Computed values

polar orthorhombic HfO2(001) thin film (space group Pca2_1) with nickel-terminated NiSi2(001) top and bottom electrodes shorted together, 8 cation planes in the film, lattice mismatch taken up by straining the CaF2-type NiSi2, sharp-interface monodomain model, polarization relative to the cubic fluorite parent; RPBE on r2SCAN+rVV10 geometries (remark: the same calculation in HSE06 missed its lab check; the electrode is strained by up to 6.7%); p-type SBH (polarization into the interface): 1.57 eV
Ta at the Σ9 (114)[1-10] symmetric tilt grain boundary in fcc Cu, dopant on Cu site, 3.69 dopant atoms/nm²; r²SCAN (remark: a lower structure may exist); nearest-neighbor Ta-Ta distance (shortest): 2.53 Å; minimum Ta-Cu distance: 2.68 Å; Bader charge of the Ta solute: 0.84 e; grain boundary expansion relative to the clean boundary, measured along the boundary normal: 0.19 Å
α-cristobalite SiO2(101) with a single-silanol density of 4.9 nm⁻², band of the Si-O stretch of O bonded to Hf and Si (mixed with the Hf-O stretch of O bonded to Hf and Si; one mode per cell) at the reacting site before the step O-HfCl3* + H2O2 → O-HfCl2(OOH)* + HCl (earlier: HfCl4 binds at O-H and loses Cl as HCl), cell area 1.6 nm²; r2SCAN+rVV10; mean length of the bonds involved in the stretch: 1.620 Å; k_∥ (Cartesian, interatomic, along the bond): 23.5 eV/Å²; relative weight of the specified vibration in the band: 54 %
bare monoclinic ZrO2(-111), reaction TiCl4 → TiCl3* + Cl* (dissociative adsorption), 1.33 nm² cell; r2SCAN+rVV10; saddle-point distance R(Ti···O) of the bond formed in the reaction: 1.78 Å; saddle-point distance R(Cl···Zr) of the bond formed in the reaction: 2.51 Å; TS bond length of the scissile Ti-Cl bond: 3.58 Å
In-Zn-O in the amorphous phase (In:Zn at. ratio 1:2), Zn atom (bonded to 4 O; to 3 O without the defect; 3.42 Å from the defect) at an O vacancy holding one H (charge +1; as H on metal; the missing O was bonded to 1 In and 3 Zn; nearest metals Zn at 1.9 Å, Zn at 2.0 Å, In at 2.3 Å, Zn at 2.6 Å and Zn at 3.4 Å); r²SCAN (remark: not checked against measurements; a learned potential made the glass; without the cell's charged background, about 0.2 eV higher per unit of positive charge; with the core hole its sign may differ); initial-state ΔBE(Zn 1s) vs. the Zn mean in the defect-free film: 0.24 eV; initial-state Zn 1s core-level binding energy shift relative to the same atom in the defect-free structure: -0.71 eV
reaction CO* → C* + O* on Si-terminated TaSi2(10-12) precovered with 5.9 O per nm², surface cell area 1.53 nm²; rev-vdW-DF2 (remark: the barrier may be too high, as the path starts above the reactants' lowest state; the surface itself rearranges); stretched C-O bond length in the TS geometry (bond breaking): 1.85 Å; TS imaginary mode frequency with a frozen slab (absolute value): 425 cm⁻¹; q_Bader(ads) at the TS: -2.54 e; zero-point vibrational energy correction to the forward reaction barrier: -0.05 eV
HCHO(a) → HCO(a) + H(a) on the Al-terminated (10-11) face of Ni2Al3; r2SCAN+rVV10//rev-vdW-DF2 (remark: the same calculation in rev-vdW-DF2 missed its lab check; the barrier may be too low, as DFT didn't follow the whole path); intrinsic activation energy of the surface step, from the adsorbed reactant: 0.91 eV; TS energy vs. gas-phase reactant: -1.88 eV
amorphous InGaZnO4 of low density (4.75 g/cm³), metal atom (of those within 4 Å) whose 1s level changes most at an O vacancy (charge +2); r²SCAN (remark: such values missed their lab check, which had only other elements; a learned potential made the glass; some sites aren't minima in HSE06; some sites include a lasting rearrangement of the glass); mean abs(C_Q) of ¹¹⁵In over 14 sites where the atom is In: 333 MHz; magnitude of the ¹¹⁵In NQCC C_Q, lowest of 14 In-occupied sites: 174 MHz; largest absolute ¹¹⁵In quadrupole coupling constant C_Q among 14 sites where the atom is In: 610 MHz; variability (1 SD) in the magnitude of the ¹¹⁵In QCC (C_Q) across 14 In-occupied sites: 117 MHz; unsigned ¹¹⁵In QCC (C_Q), avg. of the 4 sites with In–O CN of 5: 221 MHz
reaction Ti(C6H6)2* → Ti(cyclo[CCHCHCHCHCH])(C6H6)* + H* on Si-terminated C54-TiSi2(111) precovered with 13.2 H per nm², surface cell area 1.82 nm²; harmonic transition-state theory on RPBE//rev-vdW-DF2 (remark: the surface itself rearranges; the layer rearranges into a lower form than its reference; the layer has a lower arrangement that the search missed; counts from the reactant's rearranged layer; the search may have missed a lower arrangement of the layer; may include a further rebuilding of the surface; may be too fast, as any rise to the separated fragments isn't counted; the reactant is unbound in this method, so this means little); decadic logarithm of the forward rate coefficient in s⁻¹ at 200 °C: -0.2; decadic logarithm of the forward rate coefficient in s⁻¹ at 300 °C: 2.0; decadic logarithm of the forward rate coefficient in s⁻¹ at 400 °C: 3.5
decomposition of surface-bound MoOCl3 to surface-bound MoOCl2 and Cl on Mo(110) with 3.6 coadsorbed C2H5 per nm², surface cell area 1.12 nm²; r2SCAN+rVV10//rev-vdW-DF2 (remark: the same calculation in rev-vdW-DF2 missed its lab check on clean surfaces' barriers; the layer rearranges into a higher form than its reference, and a lower one may exist; further bonds break past the saddle); TS energy vs. gas-phase reactant: -4.57 eV; ΔE_TS relative to the clean surface (gas-phase reference for both): 1.00 eV
shorted MIM capacitor with a wurtzite Al0.67Sc0.33N(0001) dielectric and Pt(111) electrodes, 8-cation-plane film, zigzag-chain ordered alloy, fcc Pt electrodes strained in-plane to match the film, sharp interfaces, single domain, terminal cation layer at the top interface fully substituted by Sc, P directed away from the top interface; r2SCAN+rVV10 (remark: not checked against measurements); ΔΦ_Bn (top interface, vs. stoichiometric interface): 0.42 eV
t-ZrO2:La (P42/nmc) with 6.25% La on the cation sublattice and 1.56% charge-compensating V_O on the O sublattice, Zr30La2O63 SQS supercell, one configuration, matched to the polar phase's (111) plane at +2% biaxial strain, own lowest-energy orientation; HSE06 on r2SCAN+rVV10 geometries (remark: not checked against measurements; the tetragonal cell is distorted, and is tetragonal only on average); HOMO offset relative to the polar Pca2_1 film, with levels aligned at the anions: -0.01 eV; CBM position referenced to the CBM of the polar Pca21 film, using anion alignment: 0.53 eV
exit-channel complex of the protolysis NbF5(g) + HBr(g) → NbBrF4(g) + HF(g), spin-zero state; PW6B95-D3(BJ)//ωB97X-D3(BJ) (remark: not checked against measurements); enthalpy change from the free reactants at 298 K: 0.9 kJ/mol
In-Ga-O in the amorphous phase (In:Ga at. ratio 2:1), In atom (bonded to 6 O; to 5 O without the defect; 3.98 Å from the defect) at interstitial H (charge -1; as H on metal; nearest metals In at 1.9 Å, In at 2.3 Å, Ga at 3.0 Å, Ga at 3.1 Å and In at 3.2 Å); HSE06 on r2SCAN geometries (remark: such values missed their lab check, which had only other elements; a learned potential made the glass; usually not the lowest form at this charge; the sign means little, as η is near 1); ¹¹⁵In quadrupole coupling C_Q (eQV_zz/h): 126 MHz
clean (111) surface of platinum, O atom (bonded to 3 Pt of the surface) of adsorbed atomic O, adsorbed at a surface density of 0.94 × 10¹⁴ per cm²; PBEsol ΔSCF on r2SCAN+rVV10 geometries; binding energy of the O 1s photoemission line (zero at the Fermi level, calibrated using one measured line): 530.28 eV
baddeleyite-type hafnia, osmium substituting for hafnium, charge -3, spin 1/2, about C1 symmetry, nucleus: Hf with 7 O at 2.05 to 2.21 Å, 3.52 Å from the atom with the most spin, mean of 2 alike; PBEsol on HSE06 geometries (remark: hardly checked against measurements for such a metal; this charge is never the stable one; the isotropic part lacks core polarization); isotropic component of the ¹⁷⁷Hf hyperfine tensor: 11.2 MHz; ¹⁷⁷Hf anisotropic hyperfine parameter b (A∥ = a + 2b): 0.79 MHz
amorphous In-Ga-Zn oxide (In:Ga:Zn = 5:1:3), O atom (bonded to 2 In and 1 Ga; 2.54 Å from the defect) at interstitial H (charge +1; as a hydroxyl; nearest metals Ga at 2.5 Å, In at 2.6 Å, In at 2.6 Å, In at 2.9 Å and In at 3.1 Å); HSE06 on r2SCAN geometries (remark: such values missed their lab check; a learned potential made the glass); ¹⁷O quadrupole coupling constant (C_Q): 5.14 MHz
β-silicon nitride, pair made of germanium substituting for silicon and phosphorus substituting for silicon, charge 0, spin 1/2, about C1 symmetry, nucleus: N with 2 Si at 1.66 to 1.69 Å and 1 Ge at 1.88 Å, 1.88 Å from the atom with the most spin; DD-PBE0 on HSE06 geometries (remark: this charge is never the stable one); ¹⁴N Fermi contact hyperfine constant: 77.7 MHz; ¹⁴N anisotropic hyperfine constant b (A∥ = a + 2b): 6.53 MHz; C_Q(¹⁴N): -2.06 MHz; net spin within the atom's Voronoi cell: 0.148 electrons
reaction of H3PO4 with Si(OH)2F–OSiH3 (model compound for SiO2) that cleaves the Si–O linkage in aqueous solution, associative pathway, 6 additional explicit waters, etchant concentration 1 mol/L; r2SCAN-D4/SMD//B3LYP-D4 (remark: this method missed its lab check); Gibbs free energy change from the separated reactants to the product complex at 25 °C: 20.2 kJ/mol
bare Ta(110), reaction BH3 → BH2* + H* (dissociative adsorption), 1.23 nm² cell; RPBE//r2SCAN+rVV10 (remark: not checked against measurements); E_ads before reaction (negative = bound): -2.34 eV; reaction energy with the separated reactants as the zero of energy, to the product: -2.78 eV; reaction energy for the lowest-energy site found, from separated reactants to product: -2.99 eV
rutile TiO2 with 1 Er for Ti and 1 interstitial H in 16 formula units, lowest arrangement found, stress-free, space group P1, the ideal rutile cell's axes a ≤ b; PBEsol (remark: not checked against measurements; the rutile cell can't hold a distortion that may lower it; undoped rutile TiO2 comes out much too soft; includes local shifts around the defects); average polar displacement of Ti along a: 0.022 Å; b component of the average Ti polar displacement: 0.017 Å; average polar shift of Ti in the c direction: 0.040 Å
aqueous conversion of [MoO2(C6H4O2)(C6H5O2)(H2O)]⁻ (distorted octahedral, singlet, ligand bound by 3 phenolic O, protonated at phenolic O) to [MoO(C6H4O2)2(OH)]⁻ (octahedral, singlet, ligand bound by 4 phenolic O), balanced by liquid water; ligand, in any protonation state: catecholate; PBE0-D3(BJ)/SMD//B3LYP-D4 with no outer waters (remark: not checked against measurements); standard Gibbs energy change at 25 °C: 4.1 kJ/mol
magnesium zinc oxide (MgZnO2) (Pmc2_1, orthorhombic), bismuth substituting for magnesium, alloy with ordered site occupancies; HSE06 + a hydrogenic model with r2SCAN's band mass (remark: spin-orbit coupling matters here, and is left out; the host's gap may be too narrow); transition level ε(1+/0) measured from the VBM: 3.78 eV; transition level ε(1+/0) measured down from the CBM: 0.08 eV
clean (0001) surface of titanium, surface Ti atom (bonded to 9 Ti, and to 3 C of the adsorbate; 0.2 Å above the adsorbate-free surface's top heavy atom) beside reacted acetylacetone (enol) (split into C5H7O (on Ti), O (on Ti) and H (on Ti)), adsorbed at a surface density of 0.84 × 10¹⁴ per cm²; r2SCAN on r2SCAN+rVV10 geometries (remark: other products may be lower); ground-state QTAIM charge of Ti: 0.73 e; Bader charge on core-ionised Ti, counting the hole's positive charge: 0.08 e
InSb (F-43m) with O on 3.12% of the Sb sites (4.5×10²⁰ cm⁻³), periodic array of neutral dopants, at the undoped r2SCAN+rVV10 lattice, no spin-orbit coupling; HSE06 on r2SCAN geometries (remark: not checked against measurements; its carriers are neither clearly free nor bound); conduction band velocity renormalization v/v_undoped at the nominal Fermi level for one electron per dopant (corrected for Brillouin-zone folding): 0.84; conduction-band unfolding weight at the nominal Fermi energy for one electron per impurity: 69 %; O character of the conduction band at the Fermi level corresponding to one electron per dopant: 1.0 %; wavefunction weight of the undoped conduction band on the replaced atom, at the nominal Fermi level for one electron per impurity atom: 1.5 %
reaction of SiH(CH3)(OH)2 with H2O to form SiH(OH)3 and CH4 in the gas phase; transition-state theory with Eckart tunneling on ωB97M-V//ωB97X-D3(BJ) (remark: this method missed its lab check on rates); log10 of the per-collision reaction probability at 100 °C in the high-pressure limit: -26.6; log10 of the per-collision reaction probability at 200 °C in the high-pressure limit: -22.3; log10 of the per-collision reaction probability at 300 °C in the high-pressure limit: -19.4; log10 of the per-collision reaction probability at 400 °C in the high-pressure limit: -17.4
an extra Mo atom in amorphous MgSiO3, charge +4, Fermi level at mid-gap, mean over cells' lowest sites; PBEsol on r2SCAN geometries (remark: not checked against measurements; a learned potential made the glass); insertion energy relative to bulk Mo: 4.66 eV; dissolution energy with respect to a free Mo atom: -2.46 eV
hexagonal La2O3 (P-3m1), vacancy of O next to interstitial H, charge +1, at a 6-fold site of O, D3d symmetry, local vibrational mode: the highest of 2; HSE06 at r2SCAN's lattice (remark: the H fills the vacancy); harmonic frequency calculated in the 70-atom host supercell with one k-point: 776 cm⁻¹
bare α-Al2O3 (0001) substrate, Nb atom (bonded to 5 Cl, and to 3 O of the surface) of intact adsorbed NbCl5, adsorbed at a surface density of 0.73 × 10¹⁴ per cm²; r2SCAN+rVV10 (remark: at best metastable, as a reacted form is lower); Nb-Cl bond length (min): 2.37 Å; longest Nb–Cl bond: 2.62 Å; closest Nb–O contact distance to the surface: 2.13 Å; distance from Nb to the farthest surface O atom bonded to it: 2.36 Å; height h above the top non-H atom of the adsorbate-free slab: 1.7 Å
single Nb adatom on freestanding monolayer graphene with a divacancy edged by 4 alternating N and O dopants, saddle-point geometry for through-sheet diffusion; r2SCAN+rVV10 (remark: the spin state depends on the k-mesh); Hirshfeld atomic spin moment, Nb: 1.60 Bohr magnetons; total magnetisation: 1.99 Bohr magnetons
gas-phase oxygen transfer Ru(CH3)Cp(CO) + N2O → RuO(CH3)Cp(CO) + N2; PBE0-D3(BJ)//ωB97X-D3(BJ) (remark: the same calculation in ωB97M-V missed its lab check on transition metals' reaction enthalpies); 298 K reaction enthalpy: -126.5 kJ/mol
Ga-Zn-O in the amorphous phase (Ga:Zn at. ratio 2:1), O atom (bonded to 3 Ga; 3.30 Å from the defect) at an O vacancy (charge +2; the missing O was bonded to 2 Ga and 2 Zn; nearest metals Ga at 2.1 Å, Ga at 2.3 Å, Zn at 2.4 Å, Zn at 2.7 Å and Ga at 3.6 Å); r²SCAN (remark: not checked against measurements; a learned potential made the glass; without the cell's charged background, about 0.2 eV higher per unit of positive charge; with the core hole its sign may differ); initial-state ΔBE(O 1s) vs. the O mean in the defect-free film: 0.12 eV; initial-state O 1s core-level binding energy shift relative to the same atom in the defect-free structure: -0.95 eV